Computed values

With r2SCAN, we obtain for Mg5AgGa6 (space group Immm) a width of the photon-energy range with hyperbolic dispersion of 0.00 eV and a mean imaginary part of the interband dielectric function from 800 to 2500 nm of 33.
With r2SCAN+rVV10, we obtain for Sn3AsTe2 (space group No. 139) a width of the photon-energy range with hyperbolic dispersion of 0.17 eV and a mean imaginary part of the interband dielectric function from 800 to 2500 nm of 25.